| formula | space group | system | method | remark | surface energy [J/m2] |
|---|---|---|---|---|---|
| AlNiPtMg(110) surface | F$\bar{4}$3m | slab thickness = 17.0 Å | DFT-PBEsol | - | 1.41 |
| Zn$_{4}$Rh$_{2}$Mg$_{3}$(001) surface | C2/m | slab thickness = 7.7 Å | r2SCAN+SOC | doubtful: it includes the strain energy of another functional's geometry | 1.00 |
| In$_{2}$Rh$_{3}$Mg(010) surface | Cmmm | slab thickness = 20.1 Å | DFT-r2SCAN | - | 1.62 |
| ZrRhCuSi2 | I-4m2 | (100) surface, 7.5 Å film | DFT-HSE06 | doubtful: it includes the strain energy of another functional's geometry | 2.25 |
| IrYGe(010) surface | Pnma | slab thickness = 6.4 Å | DFT-r2SCAN | - | 1.65 |
| Cu$_{5}$Ni(11$\bar{2}$0) surface | P$\bar{3}$m1 | slab thickness = 7.5 Å | MACE-MPA-0 (machine-learned potential) | - | 1.68 |
| Sc6RuCo | I4/mmm | (100) surface, 8.9 Å film | DFT-HSE06 | doubtful: it includes the strain energy of another functional's geometry | 1.43 |
| TaHfScO$_{6}$(100) surface | P4$_{2}$nm | slab thickness = 4.8 Å | r2SCAN+D3(BJ)-ATM | - | 1.43 |
| Al$_{3}$AgNi$_{2}$(11$\bar{2}$0) surface | P3m1 | slab thickness = 8.3 Å | PET-OMat-S (machine-learned potential) | - | 1.24 |
| Zn$_{7}$Ir$_{3}$(110) surface | C2/m | slab thickness = 14.7 Å | DFT-PBEsol | - | 1.74 |
| HgPb$_{2}$S$_{3}$(100) surface | C2/m | slab thickness = 18.0 Å | DFT-HSE06 | - | 0.30 |
| LaYAl2 | P4/mmm | (110) surface, 15.5 Å film | DFT (LDA) | doubtful: it includes the strain energy of another functional's geometry | 1.21 |
| ZrNiAl-type RuScSi(10$\bar{1}$0) surface | - | slab thickness = 11.9 Å | r2SCAN+SOC | doubtful: it includes the strain energy of another functional's geometry | 2.32 |
| Ga$_{5}$NPAs$_{3}$(100) surface | Imm2 | slab thickness = 7.6 Å | r2SCAN+D3(BJ)-ATM | doubtful: it includes the strain energy of another functional's geometry | 0.80 |
| FeHf$_{4}$Si(110) surface | P4/mcc | slab thickness = 9.0 Å | DFT-r2SCAN | - | 1.95 |
| SnAu$_{4}$Y(110) surface | P4/mmm | slab thickness = 10.3 Å | DFT (LDA) | doubtful: it includes the strain energy of another functional's geometry | 1.01 |
| Mo$_{3}$Ta$_{4}$(0001) surface | R$\bar{3}$m | slab thickness = 6.5 Å | DFT-r2SCAN | - | 3.14 |
| ScBa$_{2}$O$_{4}$(100) surface | I4/mmm | slab thickness = 10.3 Å | MACE-MPA-0 (machine-learned potential) | - | 0.64 |
| BaTiF6 | R-3m | (11-20) surface, 3.7 Å film | vdW-DF3-opt2 | doubtful: it includes the strain energy of another functional's geometry | 0.38 |
| NiTaHfSi$_{2}$(010) surface | C2/m | slab thickness = 3.8 Å | PET-OMat-S (machine-learned potential) | - | 2.26 |
| L12 Rh$_{3}$Ta(111) surface | - | slab thickness = 13.3 Å | DFT-HSE06 | doubtful: it includes the strain energy of another functional's geometry | 2.73 |
| TiHfN$_{2}$(010) surface | Pmmn | slab thickness = 6.6 Å | DFT-PBEsol | - | 1.59 |
| MoTi$_{3}$C$_{3}$(001) surface | Cmcm | slab thickness = 4.3 Å | DFT-HSE06 | doubtful: it includes the strain energy of another functional's geometry | 1.88 |
| BiCa$_{2}$As(110) surface | P4/mmm | slab thickness = 10.0 Å | r2SCAN+SOC | - | 0.53 |